Simulation summary

clean Ru(0001), reaction HfCl4 → HfCl3* + Cl* at a full inhibitor layer of HCOOH (bound by HCOOH → CHO2* + ½ H2; 7.6 per nm²), 1.57 nm² cell / r2SCAN+rVV10 (remark: not checked against measurements; from a constrained structure, not a true saddle; the inhibitors move aside, over an unknown barrier) / E_TS relative to the separated reactants: 0.18 eV / energy barrier with respect to the adsorbed state: 1.34 eV / change in transition-state energy on inhibition, inhibited minus uninhibited, most favourable site on each surface: 3.00 eV
OH-terminated amorphous SiO2 (4.1 OH nm⁻²), reaction O-[C4H12NSi]* + Hf(OiPr)4 → O-Hf(OiPr)3* + [C4H12NSi]OiPr (Hf(OiPr)4 = tetraisopropoxohafnium) at a full inhibitor layer of bis(dimethylamino)dimethylsilane (bound by SiMe2(NMe2)2 + H* → SiC4H12N* + C2H7N; 2.1 per nm²), 1.45 nm² cell / HSE06-D3(BJ)//r2SCAN+rVV10 (remark: not checked against measurements; an unconfirmed saddle; one patch of a glass that a learned potential made; the slab has a lower form) / E_TS relative to the separated reactants: 0.84 eV / energy barrier with respect to the adsorbed state: 1.85 eV
amorphous Al2O3 with 7.2 OH per nm², reaction O-H* + AlMe2(OiPr) → O-AlMe(OiPr)* + CH4 (AlMe2(OiPr) = isopropoxodimethylaluminium) at a full inhibitor layer of acetylacetone (enol) (bound by Hacac + OH* → C5H7O2* + H2O; 3.6 per nm²), 1.11 nm² cell / ωB97M-V//r2SCAN+rVV10 (remark: not checked against measurements; one patch of a glass that a learned potential made; the slab has a lower form) / E_TS relative to the separated reactants: 0.01 eV / energy barrier with respect to the adsorbed state: 1.67 eV / change in transition-state energy on inhibition, inhibited minus uninhibited, most favourable site on each surface: 1.74 eV / ΔE_r for forming the adsorbed products from the non-interacting reactants: -2.02 eV / reaction energy including product desorption, relative to the separated reactants: -1.91 eV
clean TiN(100), reaction Ru(chd)(CO)3 → Ru(chd)(CO)2* + CO* (Ru(chd)(CO)3 = tricarbonyl(1,3-cyclohexadiene)ruthenium) at a full inhibitor layer of pyridine (bound by pyridine → C5H4N* + ½ H2; 4.5 per nm²), less one molecule per cell,, 1.78 nm² cell / rev-vdW-DF2//r2SCAN+rVV10 (remark: not checked against measurements) / E_TS relative to the separated reactants: 1.33 eV / energy barrier with respect to the adsorbed state: 1.67 eV / change in transition-state energy on inhibition, inhibited minus uninhibited, most favourable site on each surface: 1.80 eV / ΔE_r for forming the adsorbed products from the non-interacting reactants: 0.34 eV
NH2/NH-terminated amorphous Si3N4 (4.3 NH2/nm², 4.3 NH/nm²), reaction [C5H7O2]* + Mo(NtBu)2(NMe2)2 → NMe2* + [C5H7O2]Mo(NtBu)2(NMe2) (Mo(NtBu)2(NMe2)2 = bis(tert-butylimido)bis(dimethylamido)molybdenum) at a full inhibitor layer of acetylacetone (enol) (bound by Hacac + NH2* → C5H7O2* + NH3; 3.4 per nm²), 1.16 nm² cell / ωB97M-V//r2SCAN+rVV10 (remark: not checked against measurements; from a constrained structure, not a true saddle; its edge-sharing tetrahedra may be unusually reactive; one patch of a glass that a learned potential made; the slab has a lower form) / E_TS relative to the separated reactants: 4.50 eV
clean W(110), reaction [C4H11O3Si]* + Mo(CO)6 → [C4H11O3Si]Mo(CO)5* + CO at a full inhibitor layer of butyltrihydroxysilane (bound by Si(nBu)(OH)3 → SiC4H11O3* + ½ H2; 5.4 per nm²), 1.48 nm² cell / rev-vdW-DF2//r2SCAN+rVV10 (remark: not checked against measurements; from a constrained structure, not a true saddle) / E_TS relative to the separated reactants: 4.31 eV / energy barrier with respect to the adsorbed state: 4.66 eV
clean Cu(111), reaction HfCp(NMe2)3 → Hf(C5H5)(NMe2)2* + NMe2* (HfCp(NMe2)3 = (cyclopentadienyl)tris(dimethylamido)hafnium) at a full inhibitor layer of benzotriazole (bound by benzotriazole → C6H4N3* + ½ H2; 4.7 per nm²), less one molecule per cell,, 1.48 nm² cell / r2SCAN+rVV10 (remark: not checked against measurements; a surface atom is drawn up, over an unknown barrier; from a constrained structure, not a true saddle; the inhibitors move aside, over an unknown barrier) / E_TS relative to the separated reactants: 2.39 eV / energy barrier with respect to the adsorbed state: 3.22 eV / change in transition-state energy on inhibition, inhibited minus uninhibited, most favourable site on each surface: 3.16 eV
glassy Hf2Si2O5N2, reaction Si-O + H2O → Si-OH + H-O of one molecule with one Si-O bond, mean over 3 typical bonds / PBE0-D3(BJ) on r2SCAN+rVV10 geometries (remark: barely checked against measurements; a learned potential made the glass; probably about 0.2 eV too low, to judge by coupled cluster on molecules; the search is unsure in glasses with a metal; at some sites the attacked bond doesn't fully break; a higher saddle may lie on the way; at some sites a higher saddle may lie on the way) / transition-state energy relative to the gas-phase molecule and pristine glass: 1.79 eV
OH-terminated amorphous HfO2 (6.7 OH nm⁻²), reaction [C5H13O2Si]* + Hf(NEtMe)4 → NEtMe* + [C5H13O2Si]Hf(NEtMe)3* (Hf(NEtMe)4 = tetrakis(ethylmethylamido)hafnium) at a full inhibitor layer of trimethoxy(propyl)silane (bound by Si(nPr)(OMe)3 + H* → SiC5H13O2* + CH4O; 2.5 per nm²), 1.19 nm² cell / ωB97M-V//r2SCAN+rVV10 (remark: not checked against measurements; from a constrained structure, not a true saddle; one patch of a glass that a learned potential made) / E_TS relative to the separated reactants: 1.47 eV / energy barrier with respect to the adsorbed state: 2.31 eV
clean Mo(110), reaction MoOCl4 → MoCl4* + O* at a full inhibitor layer of 3-hexyne (bound by hexyne → C6H9* + ½ H2; 3.3 per nm²), 1.54 nm² cell / rev-vdW-DF2//r2SCAN+rVV10 (remark: not checked against measurements; from a constrained structure, not a true saddle) / E_TS relative to the separated reactants: -1.29 eV / change in transition-state energy on inhibition, inhibited minus uninhibited, most favourable site on each surface: 4.37 eV